DFT results

## Sr₂CaScSe₄ (space group P2/m, No. 10)
r²SCAN+rVV10 results
electrons per atom (filled shells, Sc 3d): 1.8
band centre from the Fermi level (filled shells, Sc 3d): -3.16 eV
electrons per atom (filled shells, Se 4p): 5.2
band centre from the Fermi level (filled shells, Se 4p): -4.29 eV

## Ca₂CuAu₃Ga₄ (space group P4̄m2, No. 115)
DFT-r2SCAN results
interband ε2 (3 eV): 5.3
interband ε2 (5 eV): 5.9

## NiPdBi2 (space group P-3m1)
DFT-r2SCAN results
states at the Fermi level per eV per atom of its element (Ni 3d): 0.71
states at the Fermi level per eV per atom of its element (Pd 4d): 0.35
states at the Fermi level per eV per atom of its element (Bi 6s): 0.066
states at the Fermi level per eV per atom of its element (Bi 6p): 0.47

## Sc₃AlO (space group Pm3̄m, No. 221)
DFT-r2SCAN results
states at the Fermi level per eV per atom of its element (Sc 3d): 0.95
states at the Fermi level per eV per atom of its element (Al 3p): 0.037
states at the Fermi level per eV per atom of its element (O 2p): 0.056